Calculated properties

crystal & case & method & remark & ΔEco-ads of the two molecules prior to reaction (negative means binding) [eV] & ΔEr from isolated reactants to desorbed products [eV] & minimum ΔE_rxn over the sites sampled (separated reactants → separated products) [eV] & ΔE_rxn (separated reactants → adsorbed products, before desorption) [eV] \\
\hline
α-cristobalite SiO2(101) with 4.9 ≡Si-OH per nm² (one OH per surface Si bearing it) & etch step (*O)2(*S)SiF + HF(g) + H2O(g) → (*O)(*S)SiF2 + *OH + H2O(g) (HF breaking the Si-O back bond, with H2O as the proton's relay; S in place of one of the site's O neighbours), 1.63 nm² slab cell & r2SCAN+rVV10 & not checked against measurements & -1.31 & 0.03 & -0.34 & -0.42 \\